Within ωB97X-D3(BJ), gaseous ReBr3 (name: rhenium tribromide) is found to have a distance from the Re centre to the nearest ligand Br atom of 2.379 Å, a maximum Re–Br distance (central atom to ligand) of 2.388 Å, a smallest bromine–rhenium–bromine angle of 97 ° and a largest bromine–rhenium–bromine bond angle of 132 °.